First-principles data

[r2SCAN with HSE06 band edges] γ-tin nitride, substitutional niobium on the tin site, site 8a at 0.12 0.12 0.12 (remark: further charges may be stable): transition level above valence band (+1/0) = 1.63 eV, transition level below conduction band (+1/0) = 0.01 eV
[r2SCAN with HSE06 band edges] Sr2GaNbO6 (I4/m), Nb vacancy: transition level above valence band (0/-1) = 1.71 eV, transition level below conduction band (0/-1) = 3.25 eV
[DD-RSH-CAM] α-Si3N4 (P31c), V on Si's site, site 6c at 0.08 0.51 0 (remark: this method failed its lab check on such levels): transition level above valence band (+1/0) = 1.40 eV, transition level below conduction band (-1/-2) = 1.05 eV
[DD-RSH-CAM] tetragonal potassium borohydride, native boron interstitial (remark: further charges may be stable): transition level above valence band (+3/+1) = 2.88 eV, transition level below conduction band (+3/+1) = 7.12 eV, transition level above valence band (+1/0) = 5.80 eV, transition level below conduction band (+1/0) = 4.20 eV, transition level above valence band (0/-1) = 6.65 eV, transition level below conduction band (0/-1) = 3.36 eV
[HSE06] ZnInGeAs3 (Cm), zinc vacancy: transition level above valence band (0/-1) = 0.03 eV, transition level below conduction band (0/-1) = 0.28 eV, transition level above valence band (-1/-2) = 0.12 eV, transition level below conduction band (-1/-2) = 0.19 eV
[r2SCAN+rVV10 with HSE06 band edges] MgBe2Te3 (Cc), native beryllium interstitial: transition level above valence band (+2/+1) = 1.40 eV, transition level below conduction band (+2/+1) = 1.36 eV, transition level above valence band (+1/0) = 1.77 eV, transition level below conduction band (+1/0) = 0.98 eV, transition level above valence band (0/-1) = 2.40 eV, transition level below conduction band (0/-1) = 0.36 eV
[HSE06] Hf2RhIrAs2 (Pm), substitutional nitrogen on the arsenic site, site 1b at 0.12 0.5 0.88: transition level above valence band (0/-1) = 0.16 eV, transition level below conduction band (0/-1) = 0.41 eV
[DD-RSH-CAM] Ga3AlSb4 (P-43m), Sb on Al's site: transition level above valence band (+2/+1) = 0.50 eV, transition level below conduction band (+2/+1) = 0.60 eV, transition level above valence band (+1/0) = 0.79 eV, transition level below conduction band (+1/0) = 0.30 eV
[HSE06] Sr2BiScO6 (P2_1/c), bismuth vacancy: transition level above valence band (+3/+2) = 1.42 eV, transition level below conduction band (+3/+2) = 2.28 eV
[r2SCAN with HSE06 band edges] CsTa3O6(SeO3)2 (P-3m1), substitutional nitrogen on the oxygen site, site 6i at 0.49 0.51 0.82 (remark: further charges may be stable): transition level above valence band (+3/-1) = 1.90 eV, transition level below conduction band (+3/-1) = 2.24 eV
[HSE06] silver orthosilicate (Ag4SiO4) (P4_2/n), silicon vacancy (remark: further charges may be stable): transition level above valence band (+1/0) = 0.62 eV, transition level below conduction band (+1/0) = 1.23 eV, transition level above valence band (0/-2) = 1.05 eV, transition level below conduction band (0/-2) = 0.80 eV
[HSE06] Be2SnSiAs4 (I-4), substitutional phosphorus on the silicon site: transition level above valence band (+1/0) = 1.04 eV, transition level below conduction band (+1/0) = 0.28 eV
[DD-RSH-CAM] RuPSe (P2_1/c), phosphorus vacancy (remark: further charges may be stable): transition level above valence band (0/-1) = 0.31 eV, transition level below conduction band (0/-1) = 0.32 eV, transition level above valence band (-1/-2) = 0.54 eV, transition level below conduction band (-1/-2) = 0.09 eV
[DD-RSH-CAM] silver tantalate (AgTaO3) (R-3c), substitutional vanadium on the tantalum site: transition level above valence band (0/-1) = 1.36 eV, transition level below conduction band (0/-1) = 2.88 eV, transition level below conduction band (-2/-3) = 0.10 eV
[r2SCAN with HSE06 band edges] octalithium plumbate (Li8PbO6) (R-3), antisite lead on the lithium sublattice, site 6c at 0 0 0.35 (remark: further charges may be stable): transition level above valence band (+3/+1) = 2.05 eV, transition level below conduction band (+3/+1) = 2.03 eV
[HSE06] TmPtSb (F-43m), thulium vacancy (remark: 4f levels left out): transition level above valence band (0/-1) = 0.01 eV, transition level below conduction band (0/-1) = 0.60 eV, transition level above valence band (-1/-2) = 0.06 eV, transition level below conduction band (-1/-2) = 0.55 eV, transition level above valence band (-2/-3) = 0.13 eV, transition level below conduction band (-2/-3) = 0.48 eV
[HSE06] W2SeS3 (Pm), interstitial H: transition level above valence band (+1/0) = 1.16 eV, transition level below conduction band (+1/0) = 0.38 eV, transition level above valence band (0/-1) = 1.30 eV, transition level below conduction band (0/-1) = 0.24 eV
[r2SCAN with HSE06 band edges] BaAlNbO5 (C2/c), substitutional titanium on the niobium site (remark: further charges may be stable): transition level above valence band (+1/-1) = 1.22 eV, transition level below conduction band (+1/-1) = 3.26 eV
[DD-RSH-CAM] BaYCuTe2Se (Cmcm), Te vacancy (remark: further charges may be stable): transition level above valence band (+2/+1) = 0.98 eV, transition level below conduction band (+2/+1) = 0.52 eV, transition level above valence band (+1/0) = 1.19 eV, transition level below conduction band (+1/0) = 0.31 eV
[HSE06] α-NaFeO2-type SrHfN2 (R-3m), Mn on Hf's site: transition level above valence band (0/-1) = 0.72 eV, transition level below conduction band (0/-1) = 0.47 eV
[HSE06] Nb2SiTe4 (P21/c), Sb on Te's site, site 4e at 0.44 0.02 0.62: transition level above valence band (0/-1) = 0.04 eV, transition level below conduction band (0/-1) = 0.33 eV
[r2SCAN with HSE06 band edges] Na2PdP2O7 (C2/c), antisite palladium on the sodium sublattice (remark: further charges may be stable): transition level above valence band (+1/0) = 1.56 eV, transition level below conduction band (+1/0) = 2.14 eV, transition level above valence band (0/-1) = 3.06 eV, transition level below conduction band (0/-1) = 0.63 eV
[HSE06] PbSnTe2 (R3m), F on Te's site, site 3a at 0 0 0.77: transition level above valence band (+1/-1) = 0.31 eV, transition level below conduction band (+1/-1) = 0.22 eV
[HSE06] Rb2Cd(SeO3)2 (R-3m), Cd vacancy: transition level above valence band (+3/+2) = 0.23 eV, transition level above valence band (+2/+1) = 0.37 eV, transition level above valence band (+1/0) = 0.52 eV
[HSE06] antifluorite magnesium germanide, substitutional cobalt on the magnesium site: transition level above valence band (0/-1) = 0.33 eV, transition level below conduction band (0/-1) = 0.18 eV
[HSE06] TaO glass (atomic ratio Ta:O = 28.6:71.4), substitutional silver on the tantalum site, mean over sites (remark: this method failed its lab check; a learned potential made the glass): transition level above valence band (-1/-3) = 2.14 eV, transition level below conduction band (-1/-3) = 2.74 eV, transition level above valence band (-2/-4) = 2.29 eV, transition level below conduction band (-2/-4) = 2.59 eV, transition level above valence band (-1/-4) = 2.25 eV, transition level below conduction band (-1/-4) = 2.63 eV
[HSE06] indium phosphide (InP), substitutional sodium on the indium site (remark: further charges may be stable): transition level above valence band (-1/-2) = 0.55 eV, transition level below conduction band (-1/-2) = 0.87 eV
[HSE06] trirutile magnesium tantalate, tantalum vacancy (remark: further charges may be stable): transition level above valence band (+1/0) = 0.64 eV, transition level below conduction band (+1/0) = 3.77 eV
[HSE06] Be4Te3Se (P-4m2), interstitial Te: transition level above valence band (0/-2) = 2.12 eV, transition level below conduction band (0/-2) = 0.50 eV
[DD-RSH-CAM] ullmannite-type IrSbSe (P2_13), hydrogen interstitial: transition level above valence band (+1/-1) = 1.31 eV, transition level below conduction band (+1/-1) = 0.40 eV
[r2SCAN] TiO glass (atomic ratio Ti:O = 33.3:66.7), platinum interstitial, mean over sites (remark: the same calculation in HSE06 failed its lab check; a learned potential made the glass): transition level above valence band (+4/+3) = 0.88 eV, transition level above valence band (+3/+2) = 0.86 eV, transition level above valence band (+2/+1) = 2.59 eV, transition level above valence band (+1/0) = 1.79 eV, transition level above valence band (0/-1) = 2.92 eV, transition level above valence band (+4/+2) = 0.87 eV
[HSE06] 3R-tungsten disulfide (R3m), tungsten vacancy (remark: further charges may be stable): transition level above valence band (0/-1) = 0.26 eV, transition level below conduction band (0/-1) = 1.35 eV, transition level above valence band (-1/-2) = 0.78 eV, transition level below conduction band (-1/-2) = 0.83 eV, transition level above valence band (-2/-3) = 1.28 eV, transition level below conduction band (-2/-3) = 0.32 eV